Calculated properties

tetragonal (P42/nmc) ZrO2 co-doped with Gd on 6.25% and Ga on 6.25% of the cation sites, with compensating vacancies on 3.12% of the O sites, stress-free, one quasi-random Zr28Gd2Ga2O62 cell
functional: DFT (LDA)
remark: not checked against measurements
tr(ε∞)/3: 5.40

tetragonal (P42/nmc) ZrO2 with Sr on 6.25% of the cation sites and compensating vacancies on 3.12% of the O sites, clamped to the polar phase's (111) plane at -2% biaxial strain, in its own lowest orientation, one quasi-random Zr30Sr2O62 cell
functional: r2SCAN+rVV10
remark: not checked against measurements; the tetragonal cell is distorted, and is tetragonal only on average
tr(ε∞)/3: 4.96